Simulation summary

| Compound | Space group | Theory | Largest atomic magnetic moment [μB] | Saturation magnetic polarisation Js [T] | Magnitude of the spin polarisation of the Fermi-level density of states [%] | Energy gain of the FM state over the most stable alternative spin configuration [meV per magnetic atom] |
|---|---|---|---|---|---|---|
| ruthenium niobium oxide (RuNb₂O₅) | No. 8 | r2SCAN | 0.64 | 0.00 | 8 | -5 |
| Mn₄Ir₃Ga intermetallic | No. 47 | r2SCAN | 3.70 | 0.05 | 45 | -173 |